Computed values

PBEsol predicts that Y2LaNi (P4mm) (remark: doubtful) has a ρ × λ parallel to the c axis of 17.48 10⁻¹⁶ Ω m².
r2SCAN predicts that ZrNbAs (P4/nmm) has a ρ × λ parallel to the c axis of 17.35 10⁻¹⁶ Ω m².
r2SCAN gives hexagonal titanium diboride a ρ × λ parallel to the c axis of 26.29 10⁻¹⁶ Ω m².
r2SCAN gives LaAl2C2 (P-3m1) a ρ × λ parallel to the c axis of 159.5 10⁻¹⁶ Ω m².
r2SCAN gives Nb3AsP2 (P-6m2) a ρ × λ parallel to the c axis of 34.17 10⁻¹⁶ Ω m².
SG4 gives SrSn2 (P-3m1) a ρ × λ parallel to the c axis of 111.9 10⁻¹⁶ Ω m².
r2SCAN gives Hf<sub>2</sub>NbC<sub>2</sub>N (I4mm) a ρ × λ parallel to the c axis of 19.96 10⁻¹⁶ Ω m².